formula	symmetry	case	method	remark	result
LiInTe2	R-3m	-	PBE	doubtful	DOS within ~0.2 eV of E_F 0.208 states/eV per atom
LuPtBi	P42/mmc	-	PBE	-	DOS within ~0.4 eV of E_F 0.472 states/eV per atom
In2NSb	P-4m2	-	LDA	doubtful: it includes the strain energy of another functional's geometry	heat of formation 0.20 eV atom⁻¹
Zn2NBr	-	atomically thin sheet, in-plane ε_xx = ε_yy = +2%	PBE	doubtful	VBM depth below vacuum 4.46 eV
GeScInSe4	I-4m2	-	LAK	doubtful	DOS within ~0.2 eV of E_F 0.153 states/eV per atom
BiSb3Se2Te4	-	atomically thin sheet, -0.8% in-plane uniaxial strain perpendicular to the shortest lattice vector	PBEsol	-	electron affinity 4.35 eV
ScCu2GaO4	P312	-	LDA	-	electron effective mass 0.57 m_e
SnSi3Ge4	P3m1	+3.6% biaxial strain in the (0001) plane	PBE	-	atomic volume 25.4 Å3/atom
IrSi	F-43m	P = 12 GPa	PBEsol	without LO-TO splitting	highest optical phonon frequency at Γ 463 cm-1
Sr2TiZrO6	P4/mmm	constrained to the Sr2HfZrO6 lattice	PBE+U	doubtful	electron effective mass 0.96 m_e
PbGe2C	P-6m2	-	r2SCAN	-	atomic volume 21.1 Å3/atom
GeSnN2	R-3m	P = 7.5 GPa	AM05	-	theoretical band-gap energy 0.00 eV